First-principles data

Crystal  Symmetry  Functional  Modulus of rigidity [GPa]  Young's modulus E [GPa]
Be12Cd3PoTe14  Imm2  DFT-r2SCAN  33  82